* cleavage of surface-bound AlF into adsorbed Al and F atoms on the Al-terminated (110) facet of Al3Ti: harmonic transition-state theory on rev-vdW-DF2 (remark: this method missed its lab check on barriers) log10 k_fwd (s⁻¹) at 200 °C 5.0, log10 k_fwd (s⁻¹) at 300 °C 6.3, log10 k_fwd (s⁻¹) at 400 °C 7.2, log10 of the reverse rate coefficient in s⁻¹ per surface site at 300 °C, for unit coverages of the reacting species 9.6, log10 of the reaction probability per gas-surface collision at 300 °C 0.0
* CFO(ads) → CF(ads) + O(ads) on the Cu(111) surface: harmonic transition-state theory on r2SCAN+rVV10//rev-vdW-DF2 (remark: the same calculation in rev-vdW-DF2 missed its lab check on barriers) log10 k_fwd (s⁻¹) at 200 °C -9.5, log10 k_fwd (s⁻¹) at 300 °C -5.7, log10 k_fwd (s⁻¹) at 400 °C -3.1, log10 of the reverse rate coefficient in s⁻¹ per surface site at 300 °C, for unit coverages of the reacting species 5.1
* reaction Al(iPr-amd)(C2H5)* → Al(iPr-amd)* + C2H5* on Al/Co-terminated CoAl(110), iPr-amd: N,N'-diisopropylacetamidinate: harmonic transition-state theory on r2SCAN+rVV10//rev-vdW-DF2 (remark: the same calculation in rev-vdW-DF2 missed its lab check on barriers; the slab's lower magnetic state isn't used) log10 k_fwd (s⁻¹) at 200 °C 13.0, log10 k_fwd (s⁻¹) at 300 °C 13.1, log10 k_fwd (s⁻¹) at 400 °C 13.1, log10 of the reverse rate coefficient in s⁻¹ per surface site at 300 °C, for unit coverages of the reacting species 5.8
* reaction Ru(CH3)Cl3* + H* → RuCl3* + CH4* on the Ru(0001) surface: harmonic transition-state theory on r2SCAN+rVV10//rev-vdW-DF2 (remark: the same calculation in rev-vdW-DF2 missed its lab check on barriers; the saddle is only one stage's, and another may be higher; DFT didn't follow the whole path) log10 of the forward rate constant in s⁻¹ at 200 °C, per site at unit coverages 5.0, log10 of the forward rate constant in s⁻¹ at 300 °C, per site at unit coverages 6.5, log10 of the forward rate constant in s⁻¹ at 400 °C, per site at unit coverages 7.5, log10 of the reverse rate coefficient in s⁻¹ per surface site at 300 °C, for unit coverages of the reacting species 10.5
* CH2NH(ads) → CHNH(ads) + H(ads) on the Rh(111) surface: harmonic transition-state theory on optB88-vdW//rev-vdW-DF2 (remark: the same calculation in rev-vdW-DF2 missed its lab check on barriers) log10 k_fwd (s⁻¹) at 200 °C 8.6, log10 k_fwd (s⁻¹) at 300 °C 9.4, log10 k_fwd (s⁻¹) at 400 °C 10.0, log10 of the reverse rate coefficient in s⁻¹ per surface site at 300 °C, for unit coverages of the reacting species 6.8, log10 of the reaction probability per gas-surface collision at 300 °C 0.0
* reaction Ti(Cp)* → Ti* + (Cp)* on Al-terminated γ-TiAl(110): harmonic transition-state theory on rev-vdW-DF2 (remark: this method missed its lab check on barriers) log10 k_fwd (s⁻¹) at 200 °C -12.8, log10 k_fwd (s⁻¹) at 300 °C -8.3, log10 k_fwd (s⁻¹) at 400 °C -5.2, log10 of the reverse rate coefficient in s⁻¹ per surface site at 300 °C, for unit coverages of the reacting species 9.6
* SiF4(ads) → SiF3(ads) + F(ads) on CoSi(100) with mixed Co/Si termination: harmonic transition-state theory on RPBE//rev-vdW-DF2 (remark: DFT didn't follow the whole path; the reactant is unbound in this method, so this means little) log10 k_fwd (s⁻¹) at 200 °C -0.3, log10 k_fwd (s⁻¹) at 300 °C 1.8, log10 k_fwd (s⁻¹) at 400 °C 3.3
* OSiO(a) → SiO(a) + O(a) on the Si-terminated (110) face of Mo3Si: harmonic transition-state theory on rev-vdW-DF2 (remark: this method missed its lab check on barriers) log10 k_fwd (s⁻¹) at 200 °C 3.0, log10 k_fwd (s⁻¹) at 300 °C 4.7, log10 k_fwd (s⁻¹) at 400 °C 5.9, log10 of the reverse rate coefficient in s⁻¹ per surface site at 300 °C, for unit coverages of the reacting species 8.5
* SiI2N(CH3)2* → N(CH3)2* + SiI2* on TiSi(210) (Si-term., b < c < a): harmonic transition-state theory on rev-vdW-DF2 (remark: this method missed its lab check on barriers; the barrier may be too low, as DFT didn't follow the whole path) log10 k_fwd (s⁻¹) at 200 °C -2.6, log10 k_fwd (s⁻¹) at 300 °C 0.0, log10 k_fwd (s⁻¹) at 400 °C 1.8
* SiHBr2(ads) → SiHBr(ads) + Br(ads) on the Mo(111) surface: harmonic transition-state theory on optB88-vdW//rev-vdW-DF2 (remark: the same calculation in rev-vdW-DF2 missed its lab check on barriers; a reactant or product has no intact minimum; further bonds break past the saddle) log10 k_fwd (s⁻¹) at 200 °C 11.5, log10 k_fwd (s⁻¹) at 300 °C 11.8, log10 k_fwd (s⁻¹) at 400 °C 11.9
* CH2CCH(ads) → CHCCH(ads) + H(ads) on NiSi(111) with mixed Ni/Si termination: harmonic transition-state theory on rev-vdW-DF2 (remark: this method missed its lab check on barriers) log10 k_fwd (s⁻¹) at 200 °C 1.3, log10 k_fwd (s⁻¹) at 300 °C 3.3, log10 k_fwd (s⁻¹) at 400 °C 4.7, log10 of the reverse rate coefficient in s⁻¹ per surface site at 300 °C, for unit coverages of the reacting species 1.7
* SiCl3OCH(CH3)2_ads → SiCl2OCH(CH3)2_ads + Cl_ads on silicon-terminated TiSi2(111) with the C54 structure: harmonic transition-state theory on rev-vdW-DF2 (remark: this method missed its lab check on barriers) log10 k_fwd (s⁻¹) at 200 °C 5.2, log10 k_fwd (s⁻¹) at 300 °C 6.5, log10 k_fwd (s⁻¹) at 400 °C 7.4, log10 of the reverse rate coefficient in s⁻¹ per surface site at 300 °C, for unit coverages of the reacting species -0.2, log10 of the reaction probability per gas-surface collision at 300 °C -6.3
* CH3CH2CH2CH(ads) → CH3CH2CH2C(ads) + H(ads) on the Ir(111) surface: harmonic transition-state theory on RPBE//rev-vdW-DF2 (remark: the saddle is mainly another motion than the bond's breaking) log10 k_fwd (s⁻¹) at 200 °C 11.8, log10 k_fwd (s⁻¹) at 300 °C 11.9, log10 k_fwd (s⁻¹) at 400 °C 12.0, log10 of the reverse rate coefficient in s⁻¹ per surface site at 300 °C, for unit coverages of the reacting species 2.6
* the reaction SiCl2* → SiCl* + Cl* on Si-terminated tetragonal WSi2(112): harmonic transition-state theory on rev-vdW-DF2 (remark: this method missed its lab check on barriers) log10 k_fwd (s⁻¹) at 200 °C 9.4, log10 k_fwd (s⁻¹) at 300 °C 10.0, log10 k_fwd (s⁻¹) at 400 °C 10.4, log10 of the reverse rate coefficient in s⁻¹ per surface site at 300 °C, for unit coverages of the reacting species 7.6, log10 of the reaction probability per gas-surface collision at 300 °C 0.0
* splitting of surface-bound Ta(NH2)F into surface-bound TaF and NH2 on the nitrogen-terminated (10-11) face of the epsilon phase of TaN: harmonic transition-state theory on RPBE//rev-vdW-DF2 log10 k_fwd (s⁻¹) at 200 °C 6.1, log10 k_fwd (s⁻¹) at 300 °C 7.3, log10 k_fwd (s⁻¹) at 400 °C 8.1, log10 of the reverse rate coefficient in s⁻¹ per surface site at 300 °C, for unit coverages of the reacting species 6.8
* reaction Rh(acac)(CO)2* + H* → Rh(CO)2* + Hacac* on Al/Rh-terminated RhAl(110), Hacac: acetylacetone (enol), acac: acetylacetonate: harmonic transition-state theory on rev-vdW-DF2 (remark: this method missed its lab check on barriers; the saddle is only one stage's, and another may be higher; DFT didn't follow the whole path) log10 of the forward rate constant in s⁻¹ at 200 °C, per site at unit coverages -0.7, log10 of the forward rate constant in s⁻¹ at 300 °C, per site at unit coverages 2.0, log10 of the forward rate constant in s⁻¹ at 400 °C, per site at unit coverages 4.0, log10 of the reverse rate coefficient in s⁻¹ per surface site at 300 °C, for unit coverages of the reacting species 2.1
* CHOH(ads) → COH(ads) + H(ads) on CoSi2(110) with mixed Co/Si termination: harmonic transition-state theory on r2SCAN+rVV10//rev-vdW-DF2 (remark: the same calculation in rev-vdW-DF2 missed its lab check on barriers) log10 k_fwd (s⁻¹) at 200 °C 3.4, log10 k_fwd (s⁻¹) at 300 °C 5.1, log10 k_fwd (s⁻¹) at 400 °C 6.3, log10 of the reverse rate coefficient in s⁻¹ per surface site at 300 °C, for unit coverages of the reacting species 6.1
* conversion of SiCl* + H* to HCl* + Si* over δ-Ni2Si(100) with Ni termination (b the shortest axis, c the longest): harmonic transition-state theory on RPBE//rev-vdW-DF2 log10 of the forward rate constant in s⁻¹ at 200 °C, per site at unit coverages -3.7, log10 of the forward rate constant in s⁻¹ at 300 °C, per site at unit coverages -0.8, log10 of the forward rate constant in s⁻¹ at 400 °C, per site at unit coverages 1.3
* P(CH3)3* fragmentation step giving P(CH3)2* + CH3* on a θ-CuAl2(001) slab terminated by Al: harmonic transition-state theory on RPBE//rev-vdW-DF2 log10 k_fwd (s⁻¹) at 200 °C -4.6, log10 k_fwd (s⁻¹) at 300 °C -1.4, log10 k_fwd (s⁻¹) at 400 °C 0.8, log10 of the reverse rate coefficient in s⁻¹ per surface site at 300 °C, for unit coverages of the reacting species -5.2, log10 of the reaction probability per gas-surface collision at 300 °C -13.9
* reaction W(C6H6)2* + O* → W(cyclo[CCHCHCHCHCH])(C6H6)* + OH* on W(110): harmonic transition-state theory on rev-vdW-DF2 (remark: this method missed its lab check on barriers) log10 of the forward rate constant in s⁻¹ at 200 °C, per site at unit coverages -0.5, log10 of the forward rate constant in s⁻¹ at 300 °C, per site at unit coverages 1.7, log10 of the forward rate constant in s⁻¹ at 400 °C, per site at unit coverages 3.3, log10 of the reverse rate coefficient in s⁻¹ per surface site at 300 °C, for unit coverages of the reacting species -26.5
* the reaction CHCC* → CH* + C2* on Al/Ni-terminated NiAl(110): harmonic transition-state theory on r2SCAN+rVV10//rev-vdW-DF2 (remark: the same calculation in rev-vdW-DF2 missed its lab check on barriers) log10 k_fwd (s⁻¹) at 200 °C -1.0, log10 k_fwd (s⁻¹) at 300 °C 1.4, log10 k_fwd (s⁻¹) at 400 °C 3.1, log10 of the reverse rate coefficient in s⁻¹ per surface site at 300 °C, for unit coverages of the reacting species 1.4
* Al(C2H5)2Cl(ads) → Al(C2H5)2(ads) + Cl(ads) on IrAl(110) with mixed Al/Ir termination: harmonic transition-state theory on RPBE//rev-vdW-DF2 log10 k_fwd (s⁻¹) at 200 °C 9.3, log10 k_fwd (s⁻¹) at 300 °C 9.8, log10 k_fwd (s⁻¹) at 400 °C 10.3, log10 of the reverse rate coefficient in s⁻¹ per surface site at 300 °C, for unit coverages of the reacting species 11.4, log10 of the reaction probability per gas-surface collision at 300 °C -3.0
* Si3H8* dissociation to SiH3SiHSiH3* + H* over the hexagonal MoSi2(10-11) surface with Si termination: harmonic transition-state theory on r2SCAN+rVV10//rev-vdW-DF2 (remark: the same calculation in rev-vdW-DF2 missed its lab check on barriers; the saddle is mainly another motion than the bond's breaking) log10 k_fwd (s⁻¹) at 200 °C 10.3, log10 k_fwd (s⁻¹) at 300 °C 10.7, log10 k_fwd (s⁻¹) at 400 °C 10.9, log10 of the reverse rate coefficient in s⁻¹ per surface site at 300 °C, for unit coverages of the reacting species -0.7, log10 of the reaction probability per gas-surface collision at 300 °C -1.7
* reaction Mo(N(CH3)2)* + H* → Mo* + HN(CH3)2* on Si-terminated Mo5Si3(110): harmonic transition-state theory on RPBE//rev-vdW-DF2 (remark: only an estimate, as no saddle converged) log10 of the forward rate constant in s⁻¹ at 200 °C, per site at unit coverages -4.4, log10 of the forward rate constant in s⁻¹ at 300 °C, per site at unit coverages -1.5, log10 of the forward rate constant in s⁻¹ at 400 °C, per site at unit coverages 0.6, log10 of the reverse rate coefficient in s⁻¹ per surface site at 300 °C, for unit coverages of the reacting species 13.1
* the reaction (CH3)3CNH2* → CH3C(CH2)(CH3)NH2* + H* on N/Ti-terminated TiN(100): harmonic transition-state theory on RPBE//rev-vdW-DF2 log10 k_fwd (s⁻¹) at 200 °C -3.7, log10 k_fwd (s⁻¹) at 300 °C -1.0, log10 k_fwd (s⁻¹) at 400 °C 0.9, log10 of the reverse rate coefficient in s⁻¹ per surface site at 300 °C, for unit coverages of the reacting species 7.1, log10 of the reaction probability per gas-surface collision at 300 °C -17.9
* (CH3)3CN(a) → CH3C(CH2)(CH3)N(a) + H(a) on the Al-terminated (110) face of Al3Ta: harmonic transition-state theory on optB88-vdW//rev-vdW-DF2 (remark: the same calculation in rev-vdW-DF2 missed its lab check on barriers) log10 k_fwd (s⁻¹) at 200 °C -6.7, log10 k_fwd (s⁻¹) at 300 °C -3.4, log10 k_fwd (s⁻¹) at 400 °C -1.0, log10 of the reverse rate coefficient in s⁻¹ per surface site at 300 °C, for unit coverages of the reacting species 3.6
* dissociation of adsorbed MoNI3 into adsorbed MoI3 and N on Mo/N-terminated β-Mo2N(001): harmonic transition-state theory on optB88-vdW//rev-vdW-DF2 (remark: the same calculation in rev-vdW-DF2 missed its lab check on barriers; the program warned about an electronic state; the barrier may be far too high, as the path may not begin at the reactant's lowest pose; only an estimate, as no saddle converged) log10 k_fwd (s⁻¹) at 200 °C 1.3, log10 k_fwd (s⁻¹) at 300 °C 3.3, log10 k_fwd (s⁻¹) at 400 °C 4.7
* Al(CH3)BrCl(ads) → Al(CH3)Br(ads) + Cl(ads) on Al3Sc(111) with mixed Al/Sc termination: harmonic transition-state theory on optB88-vdW//rev-vdW-DF2 (remark: the same calculation in rev-vdW-DF2 missed its lab check on barriers) log10 k_fwd (s⁻¹) at 200 °C 10.8, log10 k_fwd (s⁻¹) at 300 °C 11.0, log10 k_fwd (s⁻¹) at 400 °C 11.3, log10 of the reverse rate coefficient in s⁻¹ per surface site at 300 °C, for unit coverages of the reacting species 9.9, log10 of the reaction probability per gas-surface collision at 300 °C 0.0
* reaction C2H2* + O* → CHC* + OH* on the Ni(111) surface: harmonic transition-state theory on r2SCAN+rVV10//rev-vdW-DF2 (remark: the same calculation in rev-vdW-DF2 missed its lab check on barriers) log10 of the forward rate constant in s⁻¹ at 200 °C, per site at unit coverages -1.0, log10 of the forward rate constant in s⁻¹ at 300 °C, per site at unit coverages 1.5, log10 of the forward rate constant in s⁻¹ at 400 °C, per site at unit coverages 3.3, log10 of the reverse rate coefficient in s⁻¹ per surface site at 300 °C, for unit coverages of the reacting species 3.9
* SiCl2I2(a) → SiCl2I(a) + I(a) on the Si-terminated (10-12) face of NbSi2: harmonic transition-state theory on optB88-vdW//rev-vdW-DF2 (remark: the same calculation in rev-vdW-DF2 missed its lab check on barriers; the saddle is mainly another motion than the bond's breaking) log10 k_fwd (s⁻¹) at 200 °C 10.6, log10 k_fwd (s⁻¹) at 300 °C 10.9, log10 k_fwd (s⁻¹) at 400 °C 11.2, log10 of the reverse rate coefficient in s⁻¹ per surface site at 300 °C, for unit coverages of the reacting species -2.9, log10 of the reaction probability per gas-surface collision at 300 °C -0.4
* SiH2CH2CHCH2(a) → SiHCH2CHCH2(a) + H(a) on the Si-terminated (111) face of NiSi2: harmonic transition-state theory on rev-vdW-DF2 (remark: this method missed its lab check on barriers; the saddle is mainly another motion than the bond's breaking) log10 k_fwd (s⁻¹) at 200 °C 6.3, log10 k_fwd (s⁻¹) at 300 °C 7.4, log10 k_fwd (s⁻¹) at 400 °C 8.2, log10 of the reverse rate coefficient in s⁻¹ per surface site at 300 °C, for unit coverages of the reacting species 5.6
* reaction Ru(tmm)(CO)3* → Ru(CH2C(CH)CH2)(CO)3* + H* on Al-terminated RuAl(100), tmm: trimethylenemethane: harmonic transition-state theory on r2SCAN+rVV10//rev-vdW-DF2 (remark: the same calculation in rev-vdW-DF2 missed its lab check on barriers) log10 k_fwd (s⁻¹) at 200 °C 0.5, log10 k_fwd (s⁻¹) at 300 °C 2.6, log10 k_fwd (s⁻¹) at 400 °C 4.2, log10 of the reverse rate coefficient in s⁻¹ per surface site at 300 °C, for unit coverages of the reacting species -8.1, log10 of the reaction probability per gas-surface collision at 300 °C -2.0